| compound | system | method | remark | result |
|---|---|---|---|---|
| cubic In<sub>2</sub>O<sub>3</sub> | Cu atom occupying an In lattice site (Cu<sub>In</sub>), charge 0, spin 1, on the In site with 6 O at a mean 2.18 Å, about S6 symmetry, nucleus: In with 6 O at 2.14 to 2.23 Å, 6.36 Å from the atom with the most spin, mean of 6 alike | r2SCAN on HSE06 geometries | the sign means little, as η is near 1 | ¹¹⁵In nuclear quadrupole coupling constant 98.6 MHz |
| the gas-phase dissociative electron attachment e⁻ + SnMe(NH2)3 → SnMe(NH2)2 + NH2⁻ | - | CCSD(T)//ωB97X-D3(BJ) | not checked against measurements | minimum energy thermochemically required for the reaction at 0 K 2.52 eV |